DFT results

The band of the Si-O stretch of O bonded to Hf and Si (one mode per cell) at the reacting site after the step Hf-O-H* + InMe3 → Hf-O-InMe2* + CH4 (earlier: HfCl4 binds at O-H and loses Cl as HCl, then H2O replaces the grafted group's Cl with OH, releasing HCl (three times)) on α-cristobalite SiO₂(101) surface with 4.9 single silanol groups per nm² (1.6 nm² cell) was studied in r2SCAN+rVV10 (remark: the product may have lower forms), where its mean length of the stretching bonds equals 1.609 Å, its Cartesian force constant between the bond's two atoms (along the bond) equals 26.5 eV/Å² and its share of the named motion in the band equals 54 %.